Computed values

r2SCAN+rVV10 predicts that the (010) facet of strontium magnesium nitride SrMgN (Cmcm) (top layer Sr, then N) has a cleavage energy of 52.3 meV Å⁻² and a scalar surface stress ½ Tr f (positive if tensile) of 0.0 N/m.
RPA+ on r2SCAN's orbitals gives Pd migration by the interstitial mechanism in CdTe (zinc-blende, charge 0) (remark: this method missed its lab check) a ΔE$_m$ for three-dimensional migration of 0.34 eV.